| formula | system | functional | remark | result |
|---|---|---|---|---|
| Ga on As's site near the interface of pseudomorphic Al0.25Ga0.75As on GaAs(001) | 4.9 Å into the Al0.25Ga0.75As from interface 1, at a site bonded to 1 Al + 3 Ga | HSE06 hybrid DFT | one site in one model; this method missed its lab check | Fermi-contact term A_iso for Ga-69, atom of highest spin density, q = 0 -83.8 MHz |
| a single Cu adatom at an A step (with a square microfacet) of Cu(111) | - | transition-state theory on RPBE with r²SCAN+rVV10's prefactor | the same calculation in r2SCAN+rVV10 missed its lab check on barriers; only a scale, as the barrier is under 3 kT | terrace site-to-site jump frequency per path at 25 °C 2.2e+11 s⁻¹; terrace site-to-site jump frequency per path at 100 °C 3.4e+11 s⁻¹; terrace site-to-site jump frequency per path at 250 °C 5.7e+11 s⁻¹; terrace site-to-site jump frequency per path at 400 °C 7.5e+11 s⁻¹ |